Calculated properties

We ran transition-state theory on HSE06-D3(BJ)//r²SCAN+rVV10 on the reaction GeH3SiH3(g) → GeH3* + SiH3* (dissociative adsorption) at two bonded surface atoms (bare Si and bare Si) on otherwise H-passivated Si(110) surface (1.25 nm² cell) (remark: r2SCAN+rVV10 missed its lab check on barriers; a lower path may exist) and found that its lg(r/s⁻¹) per vacant site for reaction from the gas phase at 400 °C and 1 Torr is 1.0, its lg(r/s⁻¹) per vacant site for reaction from the gas phase at 600 °C and 1 Torr is 1.1, its lg(r/s⁻¹) per vacant site for reaction from the gas phase at 800 °C and 1 Torr is 1.2, its lg(r/s⁻¹) per vacant site for reaction from the gas phase at 1000 °C and 1 Torr is 1.3, its log_10 k(400 °C) for barrier crossing by the adsorbed reactant (k in s⁻¹) is 7.4 and its log_10 k(600 °C) for barrier crossing by the adsorbed reactant (k in s⁻¹) is 8.5.
When the etch step (*O)2SiCl2 + HF(g) → (*O)SiCl2F + *OH (HF breaking the Si-O back bond; once the site has reacted with 1 HCl) on SiO2 (amorphous, OH surface density 4.1/nm²) (at the Si that starts bonded to O at 1.60, O at 1.61, Cl at 2.02 and Cl at 2.04 Å, whose 1.61 Å bond breaks, 1.45 nm² cell) is calculated with transition-state theory on HSE06-D3(BJ)//r²SCAN+rVV10 with a ωB97M-V cluster correction (remark: r2SCAN+rVV10 missed its lab check on barriers; one patch of a glass that a learned potential made; one site of one small amorphous model; the surface is metastable, as it has a lower form), the log10 of the rate of passage through the TS in s⁻¹ per free site from the gas-phase reactant at 1 Torr and 25 °C is -12.5, the log10 of the rate of passage through the TS in s⁻¹ per free site from the gas-phase reactant at 1 Torr and 250 °C is -6.2, the log10 of the rate of passage through the TS in s⁻¹ per free site from the gas-phase reactant at 1 Torr and 600 °C is -2.8, the log10 of the forward rate constant (s⁻¹) at 25 °C, starting from the adsorbed reactant is -12.4, the log10 of the forward rate constant (s⁻¹) at 250 °C, starting from the adsorbed reactant is -1.9 and the log10 of the forward rate constant (s⁻¹) at 600 °C, starting from the adsorbed reactant is 3.7.